According to r²SCAN, MnNi<sub>6</sub>Zn (Fm-3m, No. 225) has an average surface energy of the equilibrium crystal shape of 2.14 J m⁻², an area fraction of the dominant facet family in the Wulff shape of 56.9 %, a Wulff shape flatness of 1, a particle elongation (Gibbs–Wulff construction) of 1, a sphericity (Wulff construction) of 0.95 and a ΔE<sub>f</sub> (5 nm particle) of 0.048 eV per atom. According to r²SCAN, TiTaN (Pmn2<sub>1</sub>, No. 31) has an average surface energy of the equilibrium crystal shape of 2.68 J m⁻², an area fraction of the dominant facet family in the Wulff shape of 35.8 %, a Wulff shape flatness of 1.01, a particle elongation (Gibbs–Wulff construction) of 1.13, a sphericity (Wulff construction) of 0.94 and a ΔE<sub>f</sub> (5 nm particle) of -0.995 eV per atom. According to r2SCAN+rVV10, Sr<sub>2</sub>Eu<sub>2</sub>In<sub>2</sub>N (I4<sub>1</sub>/amd, No. 141) has an average surface energy of the equilibrium crystal shape of 0.741 J m⁻², an area fraction of the dominant facet family in the Wulff shape of 36 %, a Wulff shape flatness of 1.05, a particle elongation (Gibbs–Wulff construction) of 1 and a sphericity (Wulff construction) of 0.94. According to LDA, L12 ScGa3 (Pm-3m) has an average surface energy of the equilibrium crystal shape of 1.089 J m⁻², an area fraction of the dominant facet family in the Wulff shape of 79 %, a Wulff shape flatness of 1, a particle elongation (Gibbs–Wulff construction) of 1, a sphericity (Wulff construction) of 0.91 and a ΔE<sub>f</sub> (5 nm particle) of -0.428 eV per atom. At the r2SCAN+rVV10 level, TlSrCl<sub>3</sub> (Pnma, No. 62) shows an average surface energy of the equilibrium crystal shape of 0.33 J m⁻², an area fraction of the dominant facet family in the Wulff shape of 38 %, a Wulff shape flatness of 1.028, a particle elongation (Gibbs–Wulff construction) of 1.03, a sphericity (Wulff construction) of 0.91 and a ΔE<sub>f</sub> (5 nm particle) of -2.118 eV per atom. At the r²SCAN level, Ta4NiGa (I422) shows an average surface energy of the equilibrium crystal shape of 2.65 J m⁻², an area fraction of the dominant facet family in the Wulff shape of 40.4 %, a Wulff shape flatness of 1.01, a particle elongation (Gibbs–Wulff construction) of 1, a sphericity (Wulff construction) of 0.98 and a ΔE<sub>f</sub> (5 nm particle) of 0.076 eV per atom. According to r2SCAN+rVV10, Sr<sub>3</sub>In<sub>7</sub>Sn<sub>4</sub> (Immm, No. 71) has an average surface energy of the equilibrium crystal shape of 0.54 J m⁻², a Wulff shape flatness of 1.06, a particle elongation (Gibbs–Wulff construction) of 1.04, a sphericity (Wulff construction) of 0.95 and a ΔE<sub>f</sub> (5 nm particle) of -0.264 eV per atom. At the r²SCAN level, BaZn(SeO<sub>3</sub>)<sub>2</sub> (P2<sub>1</sub>/c, No. 14) shows an average surface energy of the equilibrium crystal shape of 0.32 J m⁻², an area fraction of the dominant facet family in the Wulff shape of 56 %, a Wulff shape flatness of 1.17, a particle elongation (Gibbs–Wulff construction) of 1.71, a sphericity (Wulff construction) of 0.846 and a ΔE<sub>f</sub> (5 nm particle) of -1.542 eV per atom. At the PBEsol level, Zr2Fe (I4/mcm) (remark: with most of the surface rearranged) shows an average surface energy of the equilibrium crystal shape of 1.97 J m⁻², an area fraction of the dominant facet family in the Wulff shape of 45.7 %, a Wulff shape flatness of 1, a particle elongation (Gibbs–Wulff construction) of 1.13, a sphericity (Wulff construction) of 0.97 and a ΔE<sub>f</sub> (5 nm particle) of 0.108 eV per atom. At the r2SCAN+rVV10 level, ZrGeTe<sub>4</sub> (Cmc2<sub>1</sub>, No. 36) shows an average surface energy of the equilibrium crystal shape of 0.354 J m⁻². At the r2SCAN+rVV10 level, LaPS (Pnma, No. 62) shows an average surface energy of the equilibrium crystal shape of 0.84 J m⁻², an area fraction of the dominant facet family in the Wulff shape of 35 %, a Wulff shape flatness of 1.06, a particle elongation (Gibbs–Wulff construction) of 1.4, a sphericity (Wulff construction) of 0.88 and a ΔE<sub>f</sub> (5 nm particle) of -1.760 eV per atom. At the r2SCAN+rVV10 level, hexagonal NiSe (remark: with most of the surface rearranged) shows an average surface energy of the equilibrium crystal shape of 0.926 J m⁻² and a ΔE<sub>f</sub> (5 nm particle) of -0.243 eV per atom. At the r2SCAN+rVV10 level, CsClF<sub>2</sub> (R-3m, No. 166) shows an average surface energy of the equilibrium crystal shape of 0.27 J m⁻², an area fraction of the dominant facet family in the Wulff shape of 48 %, a Wulff shape flatness of 1, a particle elongation (Gibbs–Wulff construction) of 1.32, a sphericity (Wulff construction) of 0.93 and a ΔE<sub>f</sub> (5 nm particle) of -1.888 eV per atom. At the r²SCAN level, α-Ta<sub>5</sub>Si<sub>3</sub> (I4/mcm, No. 140) shows an average surface energy of the equilibrium crystal shape of 2.54 J m⁻², an area fraction of the dominant facet family in the Wulff shape of 45 %, a Wulff shape flatness of 1, a particle elongation (Gibbs–Wulff construction) of 1.01, a sphericity (Wulff construction) of 0.96 and a ΔE<sub>f</sub> (5 nm particle) of -0.355 eV per atom. At the r²SCAN level, α-NaVO<sub>3</sub> (face: (1 0 1)) shows an average surface energy of the equilibrium crystal shape of 0.42 J m⁻², an area fraction of the dominant facet family in the Wulff shape of 53 %, a Wulff shape flatness of 1.01, a particle elongation (Gibbs–Wulff construction) of 1.57, a sphericity (Wulff construction) of 0.87 and a ΔE<sub>f</sub> (5 nm particle) of -2.452 eV per atom. According to r2SCAN+rVV10, BaSrTa<sub>2</sub>O<sub>7</sub> (Cmcm, No. 63) has an average surface energy of the equilibrium crystal shape of 1.04 J m⁻², an area fraction of the dominant facet family in the Wulff shape of 41 %, a Wulff shape flatness of 1.58, a sphericity (Wulff construction) of 0.86 and a ΔE<sub>f</sub> (5 nm particle) of -3.234 eV per atom. At the PBEsol level, zinc blende CdSe (F-43m, No. 216) shows an average surface energy of the equilibrium crystal shape of 0.345 J m⁻², an area fraction of the dominant facet family in the Wulff shape of 97 %, a Wulff shape flatness of 1, a particle elongation (Gibbs–Wulff construction) of 1, a sphericity (Wulff construction) of 0.91 and a ΔE<sub>f</sub> (5 nm particle) of -0.492 eV per atom. At the r²SCAN level, ZrCo<sub>4</sub>Ga<sub>3</sub> (P4/mmm, No. 123) shows an average surface energy of the equilibrium crystal shape of 1.768 J m⁻², a Wulff shape flatness of 1, a particle elongation (Gibbs–Wulff construction) of 1.09, a sphericity (Wulff construction) of 0.93 and a ΔE<sub>f</sub> (5 nm particle) of -0.103 eV per atom. According to r2SCAN+rVV10, MgAuZn (Pnma, No. 62) has an average surface energy of the equilibrium crystal shape of 1.13 J m⁻², an area fraction of the dominant facet family in the Wulff shape of 23 %, a Wulff shape flatness of 1.093, a particle elongation (Gibbs–Wulff construction) of 1.01, a sphericity (Wulff construction) of 0.95 and a ΔE<sub>f</sub> (5 nm particle) of -0.241 eV per atom. At the r2SCAN+rVV10 level, Ti<sub>3</sub>Se<sub>3</sub>S (Cm, No. 8) shows an average surface energy of the equilibrium crystal shape of 0.72 J m⁻², an area fraction of the dominant facet family in the Wulff shape of 45 %, a Wulff shape flatness of 1.539, a particle elongation (Gibbs–Wulff construction) of 1.06 and a ΔE<sub>f</sub> (5 nm particle) of -1.307 eV per atom. At the r²SCAN level, Sc6FeAl2 (P-62m) shows an average surface energy of the equilibrium crystal shape of 1.34 J m⁻², an area fraction of the dominant facet family in the Wulff shape of 34 %, a Wulff shape flatness of 1, a particle elongation (Gibbs–Wulff construction) of 1.069, a sphericity (Wulff construction) of 0.96 and a ΔE<sub>f</sub> (5 nm particle) of 0.008 eV per atom. At the r²SCAN level, Fe<sub>7</sub>Ni<sub>3</sub> (P4/mmm, No. 123) shows an average surface energy of the equilibrium crystal shape of 2.48 J m⁻², an area fraction of the dominant facet family in the Wulff shape of 38.4 %, a Wulff shape flatness of 1, a particle elongation (Gibbs–Wulff construction) of 1.03, a sphericity (Wulff construction) of 0.95 and a ΔE<sub>f</sub> (5 nm particle) of 0.183 eV per atom. At the r2SCAN+rVV10 level, Co<sub>3</sub>Pt<sub>7</sub> (P4/mmm, No. 123) shows an average surface energy of the equilibrium crystal shape of 2.258 J m⁻², a Wulff shape flatness of 1.16, a particle elongation (Gibbs–Wulff construction) of 1, a sphericity (Wulff construction) of 0.92 and a ΔE<sub>f</sub> (5 nm particle) of 0.123 eV per atom. At the r2SCAN+rVV10 level, Zr<sub>5</sub>As<sub>2</sub>Te<sub>4</sub> (C2/m, No. 12) shows an average surface energy of the equilibrium crystal shape of 0.753 J m⁻², an area fraction of the dominant facet family in the Wulff shape of 41 %, a Wulff shape flatness of 1.39, a particle elongation (Gibbs–Wulff construction) of 1.02, a sphericity (Wulff construction) of 0.84 and a ΔE<sub>f</sub> (5 nm particle) of -1.020 eV per atom. At the r²SCAN level, Pd<sub>13</sub>Ge<sub>2</sub> (C2/m, No. 12) shows an average surface energy of the equilibrium crystal shape of 1.45 J m⁻², an area fraction of the dominant facet family in the Wulff shape of 25 %, a Wulff shape flatness of 1.01, a particle elongation (Gibbs–Wulff construction) of 1.01, a sphericity (Wulff construction) of 0.95 and a ΔE<sub>f</sub> (5 nm particle) of -0.040 eV per atom. At the r²SCAN level, ZrNiIr (Imma, No. 74) shows an average surface energy of the equilibrium crystal shape of 2.25 J m⁻², an area fraction of the dominant facet family in the Wulff shape of 17 %, a Wulff shape flatness of 1.01, a particle elongation (Gibbs–Wulff construction) of 1.01, a sphericity (Wulff construction) of 0.98 and a ΔE<sub>f</sub> (5 nm particle) of -0.405 eV per atom. According to r2SCAN+rVV10, Nb<sub>3</sub>Rh<sub>7</sub> (Cmmm, No. 65) has an average surface energy of the equilibrium crystal shape of 2.979 J m⁻², a Wulff shape flatness of 1.02, a particle elongation (Gibbs–Wulff construction) of 1.01, a sphericity (Wulff construction) of 0.96 and a ΔE<sub>f</sub> (5 nm particle) of -0.225 eV per atom. According to r²SCAN, CuTa2Te4 (Pm) (remark: with most of the surface rearranged) has an average surface energy of the equilibrium crystal shape of 0.32 J m⁻², an area fraction of the dominant facet family in the Wulff shape of 43 %, a Wulff shape flatness of 1.31, a particle elongation (Gibbs–Wulff construction) of 1.09, a sphericity (Wulff construction) of 0.84 and a ΔE<sub>f</sub> (5 nm particle) of -0.266 eV per atom. At the r²SCAN level, PdTe<sub>5</sub> (P-3m1, No. 164) shows an average surface energy of the equilibrium crystal shape of 0.15 J m⁻², an area fraction of the dominant facet family in the Wulff shape of 49 %, a Wulff shape flatness of 1.356, a particle elongation (Gibbs–Wulff construction) of 1, a sphericity (Wulff construction) of 0.89 and a ΔE<sub>f</sub> (5 nm particle) of -0.063 eV per atom. At the r²SCAN level, Ba<sub>2</sub>NbO<sub>4</sub> (I4/mmm, No. 139) shows an average surface energy of the equilibrium crystal shape of 0.71 J m⁻², an area fraction of the dominant facet family in the Wulff shape of 43 %, a Wulff shape flatness of 1.59, a particle elongation (Gibbs–Wulff construction) of 1, a sphericity (Wulff construction) of 0.85 and a ΔE<sub>f</sub> (5 nm particle) of -2.921 eV per atom. According to r2SCAN+rVV10, Rb2Bi3 (Immm) has an average surface energy of the equilibrium crystal shape of 0.27 J m⁻², an area fraction of the dominant facet family in the Wulff shape of 58 %, a Wulff shape flatness of 1.091, a particle elongation (Gibbs–Wulff construction) of 1.02, a sphericity (Wulff construction) of 0.92 and a ΔE<sub>f</sub> (5 nm particle) of -0.279 eV per atom. At the r²SCAN level, Fe<sub>8</sub>Co (R-3, No. 148) shows an average surface energy of the equilibrium crystal shape of 2.61 J m⁻², a Wulff shape flatness of 1, a particle elongation (Gibbs–Wulff construction) of 1.01, a sphericity (Wulff construction) of 0.97 and a ΔE<sub>f</sub> (5 nm particle) of 0.177 eV per atom.